Simulation summary

crystal & symmetry & functional & formation energy from the elements [eV atom⁻¹] \\
\hline
Al4AsSb2P & Pm & PET-OMat-S (machine-learned potential) & -0.29 \\